DFT results

RbHgZnCl5 in C2/c, No. 15 by r²SCAN+rVV10 => nearest neighbours (Zn–Cl) 2.26 Å, nearest neighbours (Hg–Cl) 2.48 Å, nearest neighbours (Rb–Cl) 3.20 Å
Ta2VFe3 in R-3m, No. 166 by DFT-r2SCAN => nearest neighbours (Fe–Fe) 2.44 Å, nearest neighbours (V–Fe) 2.44 Å, nearest neighbours (Ta–Fe) 2.85 Å
Na2CdPdCl6 in P1, No. 1 by r²SCAN+rVV10 => nearest neighbours (Pd–Cl) 2.32 Å, nearest neighbours (Cd–Cl) 2.44 Å, nearest neighbours (Na–Cl) 2.67 Å
Y4Ni2Zn3 in P2/m, No. 10 by DFT-r2SCAN => nearest neighbours (Ni–Ni) 2.38 Å, nearest neighbours (Y–Ni) 2.66 Å, nearest neighbours (Ni–Zn) 2.72 Å
ZrNiAl3 in P21/m by DFT-r2SCAN => nearest neighbours (Ni–Al) 2.32 Å, nearest neighbours (Zr–Al) 2.88 Å
Ta3V(PO4)6 in P1 by r²SCAN+U => nearest neighbours (P–O) 1.49 Å, nearest neighbours (Ta–O) 1.94 Å, nearest neighbours (V–O) 1.99 Å
Na2Al2TeS3 in C2, No. 5 by r²SCAN+rVV10 => nearest neighbours (Al–S) 2.25 Å, nearest neighbours (Al–Te) 2.61 Å, nearest neighbours (Na–S) 2.75 Å
Ca2AgAu2 in P4/mbm, No. 127 by DFT-r2SCAN => nearest neighbours (Au–Au) 2.83 Å, nearest neighbours (Ca–Au) 2.94 Å, nearest neighbours (Ag–Au) 3.03 Å
C5H4ClNO2 in P21/c by r²SCAN+rVV10 => nearest neighbours (H–O) 1.00 Å, nearest neighbours (H–N) 1.05 Å, nearest neighbours (C–H) 1.08 Å, nearest neighbours (C–O) 1.27 Å, nearest neighbours (C–N) 1.35 Å, nearest neighbours (C–Cl) 1.71 Å
Mg2HfFe9 in R-3m, No. 166 by DFT-r2SCAN => nearest neighbours (Fe–Fe) 2.45 Å, nearest neighbours (Hf–Fe) 2.85 Å, nearest neighbours (Mg–Fe) 2.85 Å
W3Cr13 in Amm2, No. 38 by DFT-r2SCAN => nearest neighbours (Cr–Cr) 2.56 Å, nearest neighbours (W–Cr) 2.60 Å
YFe2GaC in Cmcm by DFT-r2SCAN => nearest neighbours (Fe–C) 1.83 Å, nearest neighbours (Fe–Ga) 2.44 Å, nearest neighbours (Y–C) 2.61 Å
Th2PuO6 in P-3m1, No. 164 by r²SCAN+U => nearest neighbours (Pu–O) 2.35 Å, nearest neighbours (Th–O) 2.40 Å
La4SiSbTe2 in P2/m, No. 10 by r²SCAN+rVV10 => nearest neighbours (La–Si) 3.08 Å, nearest neighbours (La–Sb) 3.19 Å, nearest neighbours (La–Te) 3.25 Å
zinc metagermanate in Amm2, No. 38 by DFT-r2SCAN => nearest neighbours (Ge–O) 1.72 Å, nearest neighbours (Zn–O) 2.01 Å
MgIr4Al3 in P4/mmm, No. 123 by DFT-r2SCAN => nearest neighbours (Ir–Al) 2.58 Å, nearest neighbours (Mg–Ir) 2.63 Å
Au3Zn13 in Amm2 by DFT-r2SCAN => nearest neighbours (Au–Zn) 2.68 Å, nearest neighbours (Zn–Zn) 2.68 Å
AgV2Br8 in C2/m, No. 12 by r²SCAN+U+rVV10 => nearest neighbours (V–Br) 2.32 Å, nearest neighbours (Ag–Br) 2.83 Å
TiFeCo2 in P4/mmm, No. 123 by DFT-r2SCAN => nearest neighbours (Fe–Co) 2.48 Å, nearest neighbours (Ti–Co) 2.57 Å
C11H10N4O in Aea2, No. 41 by r²SCAN+rVV10 => nearest neighbours (H–N) 1.03 Å, nearest neighbours (C–H) 1.08 Å, nearest neighbours (C–O) 1.23 Å, nearest neighbours (C–N) 1.34 Å
RbScIn2Cl6 in R-3, No. 148 by r²SCAN+rVV10 => nearest neighbours (Sc–Cl) 2.48 Å, nearest neighbours (In–Cl) 3.01 Å, nearest neighbours (Rb–Cl) 3.20 Å
Sr5Al2Si7 in C2/m, No. 12 by DFT-r2SCAN => nearest neighbours (Si–Si) 2.40 Å, nearest neighbours (Al–Si) 2.41 Å, nearest neighbours (Sr–Si) 3.18 Å
Sr2Ag2In3 in C2/m by DFT-r2SCAN => nearest neighbours (Ag–In) 2.84 Å, nearest neighbours (Sr–Ag) 3.26 Å
Ag3Ga11 in Cm, No. 8 by DFT-r2SCAN => nearest neighbours (Ga–Ga) 2.53 Å, nearest neighbours (Ag–Ga) 2.60 Å